We ran HSE on ordered CsK0.5Rb0.5Te0.5Se2.5 [Cm] and found that its mean nearest-neighbour (NN) separation for tellurium is 2.539 Å and its mean nearest-neighbour (NN) separation for selenium is 2.436 Å. We ran GGA-PBEsol on an antimony-for-tin substitution (site 1 of 2) in CdSn3Te4 [P4/mmm] (1 in 12) (remark: doubtful) and found that its electronic density of states near the Fermi level (within about 0.4 eV) is 0.223 states/eV per atom. We ran r²SCAN on a copper-for-zinc substitution in SrZn2P2 [I4/mmm] (1 in 10) and found that its substitution energy E_sub is 0.57 eV. When a sheet of Sc2Sb2STe5 is calculated with DFT-LDA (remark: doubtful), the CBM depth below vacuum is 4.60 eV. When a neutral As-on-In antisite (site 3 of 3) in In7AlAs8 [I-4m2] (32-atom cell) is calculated with HSE, the computed E_gap (HOMO-LUMO) is 0.000 eV. We ran r²SCAN on LaSe2(100) surface [Immm] (4.3 Å film) and found that its mean nearest-neighbour distance is 2.670 Å, its z_max − z_min of the slab's atomic positions is 2.648 Å and its minimum atomic pair distance r_min is 2.388 Å. When Ti2VSn(110) surface [P4/mmm] (11.7 Å film) is calculated with mBEEF, the work function is 4.59 eV. When Rb2CdSbH [P21/m] is calculated with PET-OMat-S (machine-learned potential), the compression modulus is 12 GPa. When a neutral aluminum-on-molybdenum antisite (next to 12 Al) in Mo2RuAl5 [P4/mmm] (32-atom cell, from the pure elements) is calculated with mBEEF (remark: doubtful: it includes the strain energy of another functional's geometry), the defect formation energy is 0.93 eV. When Hf substituting for Sb (3-fold site) in stibnite Sb2S3 [Pnma] (1 in 16) is calculated with HSE06+D3(BJ) (remark: doubtful: it includes the strain energy of another functional's geometry), the substitution energy E_sub is -2.89 eV. We ran r2SCAN+rVV10 on the (110) surface of BaScAgS2Se [Cmcm] (3.8 Å film) and found that its ionization potential is 4.65 eV. When Sc3Rh2PdGa3 [P-62m] is calculated with GGA-PBEsol, the volume per atom is 16.5 Å3/atom.